Computed values

r2SCAN run on zirconium trialuminide (ZrAl₃) in No. 139, D0₂₃, [100] tension, lattice free to relax in all other stress components finished: Young's modulus (at small strain) = 201 GPa
r2SCAN run on VSi2 in P6222, C40 structure, in tension along [10-10], other stresses relaxed finished: Young's modulus (at small strain) = 380 GPa